Computed values

## amorphous Ta2O5 with 4.7 OH per nm², carrying the product of O-H* + Ru(EtCp)2 → O-Ru(EtCp)* + EtCpH, reaction Ru(EtCp)* + H2 → RuH* + EtCpH, 1.27 nm² cell
r2SCAN+rVV10 results
remark: a structure isn't fully relaxed; one patch of a glass that a learned potential made; other bonds change too; the slab has a lower form
d_Ru-H (new bond, product state): 1.55 Å

## amorphous Al₂O₃ (7.2 OH per nm²) with Ru(tmm)(CO)₃ chemisorbed as O-Ru(CO)₃(tmm·H)* via H transfer from O-H* to the tmm ligand, reaction Ru(CO)3(tmm·H)* + H2 → Ru(CO)2(tmm·H)(H2)* + CO, 1.11 nm² supercell
r2SCAN+rVV10 results
remark: one patch of a glass that a learned potential made; the precursor's own reaction is doubtful; the slab has a lower form
d_Ru-H (new bond, product state): 1.78 Å

## amorphous SiO2 with 4.1 OH per nm², carrying the product of O-H* + RuCp2 → O-Ru(C5H5)* + CpH, reaction Ru(C5H5)* + H2 → RuH* + CpH, 1.45 nm² supercell
r2SCAN+rVV10 results
remark: one patch of a glass that a learned potential made; the precursor's own reaction is doubtful; the slab has a lower form
d_Ru-H (new bond, product state): 1.55 Å

## amorphous TiO2 with 4.1 OH per nm², carrying the product of O-H* + Ru(PhEt)(Et-chd) → O-Ru(PhEt)(Et-chd·H)*, reaction Ru(PhEt)(Et-chd·H)* + H2 → RuH(PhEt)* + Et-chd·H2, 1.46 nm² cell
r2SCAN+rVV10 results
remark: one patch of a glass that a learned potential made; the precursor's own reaction is doubtful
d_Ru-H (new bond, product state): 1.62 Å